tetragonal Nb₂In (space group I4/mmm) / HSE06 / E_form -0.07 eV atom⁻¹
tetragonal Ti₂InGe (space group P4/mmm) / HSE12s / calculated band gap 0.00 eV
rhombohedral Cd₃Y₂O₆ (space group R3m), in the unit cell of Mg₃Y₂O₆ / HSE06 / calculated minimum vertical band gap 2.247 eV
CoNi3 (space group P-6m2), +1% biaxial strain in the (0001) plane / CHGNet 0.3.0 (machine-learned potential) / strain-induced change in total energy 2.168 meV atom⁻¹ / mean biaxial stress (tension positive) 3.094 GPa
VNbGe2 (space group P-6m2), at 5 GPa / LDA / density of states N(E) averaged over approximately E_F ± 0.2 eV 1.054 states/eV per atom / mean Fermi velocity ⟨v_F⟩ 2.328 10⁵ m/s / electron spin polarization in an energy window around E_F 50.52 % / max. atomic spin moment m_s 1.480 Bohr magnetons
monoclinic Mg₂Ge₃ZnS₆ (space group P2/m), at 9 GPa / r2SCAN / mean atomic volume 16.6 Å³/atom
anti-CdI2-type dititanium monoxide, shear strain of +6.75% between the [0001] and [11̄00] directions / PET-MAD-S 1.6 (machine-learned potential) / strain-induced change in total energy 18.53 meV atom⁻¹ / shear stress τ 6.639 GPa
cubic Sc₂Ni₂O₇ (space group Fd3̄m) / r2SCAN / electron effective mass 0.83 m_e
monoclinic Mn₂Co₂PtNi₃ (space group C2/m) / PET-OMat-S (machine-learned potential) (remark: not the ground state) / E_form -0.08 eV atom⁻¹
orthorhombic Hf₂Co₃NiSi₄ (space group C222) / r2SCAN / calculated band gap 0.00 eV
trigonal KCdCrBr₆ (space group P312) / CAM-B3LYP / net magnetization 0.33 Bohr magnetons per atom
CrRhPtPd (space group P4mm) / r2SCAN+rVV10 / net magnetization 0.00 Bohr magnetons per atom
CaSiF6 (space group R-3), +1% uniaxial strain along [0001] / HSE06 / calculated band gap 9.76 eV
tetragonal In₂AlSe₄ (space group I4̄), (001) biaxial strain, ε = +1.5% / MGGAC / density of states N(E) averaged over approximately E_F ± 0.2 eV 0.345 states/eV per atom
hexagonal CaAl₂As₂ (space group P6₃/mmc) / PBEsol / mean atomic volume 22.9 Å³/atom
tetragonal BaCuPTe₄ (space group I4̄) / PBEsol / Hill-averaged shear modulus G_H 7.71 GPa / isotropic Young's modulus in the Voigt–Reuss–Hill (VRH) scheme 20.96 GPa / C11 42.91 GPa / C12 20.61 GPa / C13 21.27 GPa / C33 24.00 GPa